Simulation summary

r2SCAN+rVV10 run on otherwise hydrogen-covered silicon (110) face, band of the rock of SiH3 bonded to Si (mixed with the motion of the slab's own bonds; 2 modes per cell) at the reacting site after the step SiH3Cl(g) → SiH3* + Cl* (at two bonded surface atoms (bare Si and bare Si)), computational cell 1.3 nm² in area (remark: not checked against measurements; this method's intensities are noisy on Si and Ge, and weak ones by twofold or more; the product may have lower forms) finished: surface-normal component of the infrared intensity per cell = 4.0 km/mol
DFT-r2SCAN run on amorphous In-Ga-Zn-O (In:Ga:Zn = 2:1:2), O atom (bonded to 2 In and 1 Ga at 1.99 to 2.11 Å), non-defective cell, melt-quench realization 4 (remark: such values missed their lab check; a learned potential made the glass) finished: nuclear quadrupole coupling constant C_Q of ¹⁷O = 5.91 MHz, ηQ = 0.28
RPBE run on OH on the bare molybdenum (110) surface, molecularly adsorbed at 0.89 per nm² (remark: the same calculation in r2SCAN+rVV10 missed its lab check) finished: binding energy to the surface (negative if bound) = -3.84 eV
r2SCAN-D4/SMD//B3LYP-D4 run on ring-opening reaction between aqueous OH⁻ and the strained-SiO₂ model compound Si(OH)₂O(SiH₂O) via Si–O scission at Si(OH)₂-O, explicit solvation by 3 further H2O, 1 mol dm⁻³ etchant, by an associative mechanism (remark: this method missed its lab check) finished: Gibbs free energy change from the separated reactants to the product complex at 25 °C = -124.7 kJ/mol